Simulation summary

Rb2K2O(O2) [C2/m]
functional: derived from G0W0 from HSE06
widening of HSE06's gap by G0W0: 1.11 eV

KBa2LaS4 [Cmmm], start: HSE06
functional: derived from G0W0 from HSE06
widening of HSE06's gap by G0W0: 0.91 eV

FeSbO4 [I41md], start: HSE06
functional: derived from spin-polarised G0W0 from HSE06
widening of HSE06's gap by G0W0: 0.70 eV

RbCaSb [P4/nmm], start: HSE06
functional: derived from G0W0 from HSE06
widening of HSE06's gap by G0W0: 0.58 eV

rock-salt CaTe [Fm-3m], start: HSE06
functional: derived from G0W0 from HSE06
widening of HSE06's gap by G0W0: 0.93 eV